First-principles data

* YScV2Ge2 [I4mm]: r²SCAN shear modulus of elasticity 60 GPa, Young modulus 148 GPa
* MoCoSi [Imma]: r²SCAN shear modulus of elasticity 175 GPa, Young modulus 435 GPa
* MgMn2F6 [P42/mnm]: r2SCAN+U shear modulus of elasticity 36 GPa, Young modulus 95 GPa
* W3O8 [P-1]: r2SCAN+U shear modulus of elasticity 26 GPa, Young modulus 61 GPa
* V3O4 [I4132]: r²SCAN shear modulus of elasticity 83 GPa, Young modulus 214 GPa
* Ca2SnS4 [Pbam]: r2SCAN+rVV10 shear modulus of elasticity 34 GPa, Young modulus 87 GPa
* Li9Fe6V(PO4)8 [Pm]: r2SCAN+U shear modulus of elasticity 52 GPa, Young modulus 131 GPa
* NbFeGe [P-62m]: r²SCAN shear modulus of elasticity 86 GPa, Young modulus 221 GPa
* LiMg2NiO4 [C2/m]: r2SCAN+U shear modulus of elasticity 111 GPa, Young modulus 269 GPa
* MoGa2As4 [P-6m2]: LDA shear modulus of elasticity 45 GPa, Young modulus 116 GPa
* LaMnCoSi2 [P4/nmm]: r²SCAN shear modulus of elasticity 69 GPa, Young modulus 169 GPa
* anti-bixbyite triberyllium diphosphide: r²SCAN shear modulus of elasticity 77 GPa, Young modulus 182 GPa
* Fe2P [P-62m]: r²SCAN shear modulus of elasticity 117 GPa, Young modulus 299 GPa
* Nb2Fe [P-3m1]: r²SCAN shear modulus of elasticity 39 GPa, Young modulus 109 GPa
* Sc2TeSe [R3m]: r²SCAN shear modulus of elasticity 47 GPa, Young modulus 117 GPa
* dicesium telluride [I-42d]: r2SCAN+rVV10 shear modulus of elasticity 4 GPa, Young modulus 11 GPa
* Mn4Co3Ni [P4/mmm]: r²SCAN shear modulus of elasticity 86 GPa, Young modulus 214 GPa
* YCu4In [F-43m]: r²SCAN shear modulus of elasticity 56.9 GPa, Young modulus 146 GPa
* W19MoSi4 [P4/mmm]: r²SCAN shear modulus of elasticity 168.7 GPa, Young modulus 426 GPa
* Bi2PoTeSe [P2/m]: r2SCAN+D4 shear modulus of elasticity 17 GPa, Young modulus 43 GPa
* SiB20P20 [P1]: r²SCAN shear modulus of elasticity 168 GPa, Young modulus 378 GPa
* Si3PCl [Pca21]: r2SCAN+rVV10 shear modulus of elasticity 20 GPa, Young modulus 50 GPa
* tungsten(V) oxide [C2/c]: r2SCAN+U shear modulus of elasticity 73 GPa, Young modulus 185 GPa
* Li3WO4(OH) [P-1]: r²SCAN shear modulus of elasticity 44 GPa, Young modulus 107 GPa